Calculated properties

DD-RSH-CAM + a hydrogenic model with r2SCAN's band mass predicts that silicon substituting for yttrium (SiY) in yttrium aluminum nitride YAl3N4 [Cm] (chemically ordered alloy) (remark: this method missed its lab check) has a charge-state transition level (+/0) referenced to the VBM of 4.23 eV and a charge-state transition level (+/0) under the CBM of 0.04 eV.
HSE06 hybrid DFT gives carbon substituting for boron next to an interstitial hydrogen atom (C_B–H_i) in c-BN (lowest-energy structure taken separately for each charge) (remark: not checked against measurements) a charge-state transition level (0/2−) referenced to the VBM of 5.64 eV, a pressure coefficient of the (0/-2) transition level relative to the valence band maximum of 18 meV/GPa and a pressure coefficient of EC − ε(0/-2) of -15 meV/GPa.
DD-PBE0 on r2SCAN geometries gives an extra Al atom in FSG dielectric (SiOF) (7% F) (averaged over the lowest-energy site in each cell) (remark: not checked against measurements; the glass is a bond-switching model) a charge-state transition level (3+/+) referenced to the VBM of 4.56 eV and a charge-state transition level (+/0) referenced to the VBM of 6.96 eV.
DD-RSH-CAM gives interstitial Ta in ZrO2 [P42/nmc] (remark: a lower state may be missing; spin-orbit coupling matters here, and is left out; less sure for a partly filled d or f shell; this method missed its lab check) a charge-state transition level (3+/+) referenced to the VBM of 4.45 eV and a charge-state transition level (3+/+) under the CBM of 2.22 eV.
rev-vdW-DF2 gives Hf-for-Se substitution in a freestanding 2H-phase WSe2 monolayer (remark: such values missed their lab check) a charge-state transition level (+/0) referenced to the VBM of -0.04 eV, a charge-state transition level (+/0) under the CBM of 1.64 eV and a charge-state transition energy E(+1/0) on the absolute vacuum scale of -5.36 eV.
DD-PBE0 on r2SCAN geometries predicts that a single interstitial Mo atom in a-Ga2O3 (averaged over the lowest-energy site in each cell) (remark: not checked against measurements; a learned potential made the glass; charge or spin leaves the guest in some cells; an electronic state is unsure; this method may prefer other sites; a charge between them is left out, as it didn't stay on the guest) has a charge-state transition level (3+/0) referenced to the VBM of 4.12 eV.
DD-r2SCAN predicts that Re on Si's site in beta-Si3N4 [P63/m] (net spin 1 μB at charge -2 and 0 μB at charge -3) (remark: one charge is never the lowest (negative U)) has a charge-state transition level (2−/3−) referenced to the VBM of 4.36 eV and a charge-state transition level (2−/3−) under the CBM of 2.59 eV.
r2SCAN+rVV10 + spin-orbit coupling gives a vacancy of Cl in free-standing monolayer ZrNCl (β) (remark: a shallow level, mostly set by the cell's size; depends on the cell's size; such values missed their lab check) a charge-state transition level (+/0) referenced to the VBM of 1.85 eV, a charge-state transition level (+/0) under the CBM of 0.34 eV and a charge-state transition energy E(+1/0) on the absolute vacuum scale of -5.09 eV.